DFT results

| crystal | space group | functional | remark | result | observed |
|---|---|---|---|---|---|
| LaAuZn₂Al | Imm2 | HSE12s | - | electronic DOS in a window of about ±0.2 eV centered on the Fermi energy 0.520 states/eV per atom | - |
| Ga₂AlBP₄ | R3m | PBEsol | doubtful | lattice thermal conductivity κL along c at room temperature 15.13 W m-1 K-1 | - |
| ordered Pb₂SnSe₀.₅S₀.₅Te₂ | Cm | LDA | - | calculated electronic band gap 0.26 eV | - |
| CsLaS2O8 | P-3m1 | r2SCAN+D3(BJ)-ATM | doubtful | directional harmonic mean hole mass ⟨1/mh*⟩⁻¹ 2.732 m₀ | - |
| NbP2 | C2/m | r2SCAN | - | a-axis length 8.862 angstrom; b 3.292 angstrom; c-axis lattice parameter 7.551 angstrom; ρ_calc 5.340 g/cm³; avg. NN distance rNN 2.458 angstrom; interaxial angle β in the conventional cell 119.0 degrees | density 5.392 g/cm³ (X-ray) |
| ZrTiN2 | Pmmn | LDA | - | calculated electronic band gap 0.00 eV | - |
| ordered CdS₀.₇₅Se₀.₁₂₅Te₀.₁₂₅ | R3m | r2SCAN | - | average volume per atom 26.9 Å³ per atom | - |
| ordered Hg₀.₂Zn₀.₈S₀.₂Te₀.₈ | R3m | r2SCAN | - | lowest zone-center optical phonon frequency (negative if imaginary) 19.17 cm⁻¹ | - |
| Na₂ThPbSeS₃ | Pm | r2SCAN+SOC | - | average volume per atom 25.8 Å³ per atom | - |
| RbCdInI6 | P312 | PBEsol | without LO-TO splitting | highest Γ-point phonon frequency 148 cm⁻¹ | - |
| ordered In₀.₆Al₀.₄P | Imm2 | r2SCAN | - | a-axis length 4.047 angstrom; b 20.24 angstrom; c-axis lattice parameter 5.733 angstrom; ρ_calc 3.913 g/cm³; avg. NN distance rNN 2.426 angstrom | - |
| ordered In₀.₄Ga₀.₆P₀.₈As₀.₂ | Imm2 | LDA | doubtful: it includes the strain energy of another functional's geometry | enthalpy of formation -0.30 eV/atom | - |
| BTe | R3̄m | HSE06+D3(BJ) | - | calculated electronic band gap 2.09 eV | - |
| Sr₄ZrPb₃O₁₂ | P1̄ | PBEsol | - | directional harmonic mean hole mass ⟨1/mh*⟩⁻¹ 2.319 m₀; Hill shear modulus 61.31 GPa; Hill-averaged Young's modulus 158.8 GPa; maximum phonon frequency at Γ (simulation cell) 673.3 cm⁻¹; enthalpy of mixing ΔH_mix from the Pnma end members SrZrO₃ and SrPbO₃ 2.375 meV/atom; VRH Poisson's ratio 0.295 | - |
| Sc2HfIn3 | P4/mmm | PBEsol | - | enthalpy of formation -0.40 eV/atom | - |
| ordered InP₀.₂As₀.₄Sb₀.₄ | Imm2 | PBEsol | - | B0 51 GPa | - |